Calculated properties

* Ag2SiTe2Se (Cmc21): a fit to the RPA's screening (on r²SCAN's bands) inverse screening radius 1.19 Å⁻¹
* Ag2ZnSiO4 (Pc, No. 7): a fit to the RPA's screening (on r²SCAN's bands) inverse screening radius 1.40 Å⁻¹